formula, symmetry, case, method, Curie-Weiss temperature by the fit to orders [K], magnon bandwidth by the fit to orders [meV], magnon speed by the fit to orders [km/s]
tetragonal NaMnP, P4/nmm, transition: Néel, r²SCAN+rVV10 fit to orders, -2471, 245, 32.3